Nb2Ni3Ga in P63/mmc by DFT (r2SCAN) -> CIELAB lightness L* 82, CIE 1976 a* coordinate 0.00, b* 1, chroma C* 1